formula, theory, change in entropy from reactants to products at 298 K and 1 bar [J/(mol K)], vibrational zero-point term in ΔrH [kJ mol⁻¹]
gas-phase formation of IrHCl2 and SiCl(CH3)3 from IrCl3 and SiH(CH3)3 via ligand exchange, ωB97X-D3(BJ), -2.0, -2.0